Formula, Space group, System, Method, Remark, Result
Hf2Ir3Zn2, C2/m, -, r²SCAN, -, field gradient Vzz (Hf) 20.3 ×10²¹ V/m²; field gradient's asymmetry (Hf) 0.04; quadrupole coupling size (Hf) 1652 MHz; highest NQR line (Hf) 354 MHz
Ba2LaSbO6, R-3, "La on Ba's site, in the growth that favours it most", r²SCAN with HSE06 band edges, further charges may be stable, formation energy with Fermi level at valence band top (charge +1) -2.24 eV; formation energy with Fermi level at valence band top (charge -1) 6.41 eV
Ag2AuPS4, "Fmm2, no. 42", gold-197 Mössbauer spectra, r²SCAN, -, quadrupole splitting (Au) -4.44 mm/s; field gradient Vzz (Au) -39.4 ×10²¹ V/m²; field gradient's asymmetry (Au) 0.62
MnTi3Te6, "R-3, no. 148", -, r²SCAN + spin-orbit coupling, -, magnetic anisotropy constant -0.66 MJ/m³; magnetic anisotropy energy -0.27 meV per magnetic atom
CeCrZrO6, "P42nm, no. 102", -, r²SCAN + spin-orbit coupling, -, magnetic anisotropy constant 0.041 MJ/m³; magnetic anisotropy energy 0.029 meV per magnetic atom
Rh9IrZn2, "P4/mmm, no. 123", -, r²SCAN, -, field gradient Vzz (Ir) -1.51 ×10²¹ V/m²; field gradient's asymmetry (Ir) 0.00; quadrupole coupling size (Ir) 29.9 MHz; highest NQR line (Ir) 14.9 MHz
MgMnZn4, "F-43m, no. 216", -, r²SCAN + spin-orbit coupling, -, magnetic anisotropy constant -0.16 MJ/m³; magnetic anisotropy energy -0.092 meV per magnetic atom
RbAuPuS3, "Cmcm, no. 63", gold-197 Mössbauer spectra, r²SCAN+rVV10, -, quadrupole splitting (Au) -2.39 mm/s; field gradient Vzz (Au) -22.3 ×10²¹ V/m²; field gradient's asymmetry (Au) 0.27